At the PBEsol+DMFT level, MnFeCaGe₂ (I-4m2) shows a calculated energy band gap of 0.0 eV.

At the WC level, NbAg₃O₄ (Imm2) (same cell size and shape as In₃NbO₄) (remark: doubtful: so small a gap may close between the k-points) shows a calculated energy band gap of 0.1 eV.

According to HSE06, CsCl-type AlIr ((110) biaxial strain, ε_∥ = +2.25%, ε_⊥ = 0) has a calculated energy band gap of 0.0 eV.

At the GW (G₀W₀@r2SCAN) level, Sb₄O₂S₂TeSe (Cm) (-2% uniaxial strain parallel to [010]) shows a calculated energy band gap of 1.1 eV.

At the HSE06 level, MgZnSSe (R3m) (-1.5% biaxial strain in the (10-10) plane) shows a calculated energy band gap of 2.7 eV.

According to DD-PBE0, Al₂GaInSb₄ (P-4m2) has a calculated energy band gap of 0.7 eV.

At the LDA level, SnAuZr₆ (Pm-3) shows a calculated energy band gap of 0.0 eV.

According to sX-LDA, HgCd₂ZnSe₄ (Cm) has a calculated energy band gap of 1.1 eV.

At the HISS level, AlAg₂AsS₄ (P1) shows a calculated energy band gap of 2.8 eV.

At the HSE06 level, Rb2Ca2H4ClF (I4/mmm) shows a calculated energy band gap of 4.2 eV.

According to HSE06+D3(BJ), CuF₃ (copper(III) fluoride) (C2/m) ((001) biaxial strain, ε = -0.8%) has a calculated energy band gap of 3.7 eV.

According to WC, ordered Sn₀.₂Ge₀.₁Si₀.₇ (R3m) (remark: doubtful: so small a gap may close between the k-points) has a calculated energy band gap of 0.0 eV.

At the LDA level, Al₂In₃N₂Sb₃ (R3m) shows a calculated energy band gap of 0.0 eV.

At the MS2 level, InCu₃ (Pm-3m) shows a calculated energy band gap of 0.0 eV.

At the r2SCAN level, Al₂CuAg₃ (Pm) shows a calculated energy band gap of 0.0 eV.

At the r2SCAN+D4 level, Ga₅PN₂Sb₂ (R3m) shows a calculated energy band gap of 0.0 eV.